Simulation summary

r²SCAN+U gives a (0 1 0) slab of LaNaNiO<sub>6</sub>W (#11) (outermost layer a half-occupied layer of O, subsurface NaLaNiWO<sub>2</sub>) a calculated gap at face of 2.77 eV.

r²SCAN+rVV10 gives the (011) surface of Sc2TeSe2 (Immm) (ending in Se over Sc) a tensile surface stress averaged over directions of 0.3 N/m.

r²SCAN+rVV10 with HSE06 band edges gives antisite S on the Se sublattice in ordered Bi<sub>2</sub>Se<sub>1.5</sub>S<sub>1.5</sub> (#26) (site 2a at 0 0.38 0.54) (remark: further charges may be stable) a transition level above valence band (+2/0) of 0.38 eV and a transition level below conduction band (+2/0) of 1.30 eV.

r²SCAN with HSE06 band edges predicts that a native Be interstitial in SrBe<sub>3</sub>O<sub>4</sub> (strontium beryllium oxide) (#190) has a transition level above valence band (+2/+1) of 3.45 eV, a transition level below conduction band (+2/+1) of 2.27 eV, a transition level above valence band (+1/0) of 4.05 eV, a transition level below conduction band (+1/0) of 1.67 eV, a transition level above valence band (0/-1) of 5.36 eV and a transition level below conduction band (0/-1) of 0.36 eV.